Task: estimate the DFT-PBEsol result for Pt$_4$B$_3$ in C2/c, no. 15.
Answer: mean first-shell distance at the Pt site 2.277 angstrom

Q: What does DFT-PBE give for Cd$_4$Pt$_3$ in C2/m, no. 12?
A: The mean first-shell distance at the Pt site is 2.810 angstrom.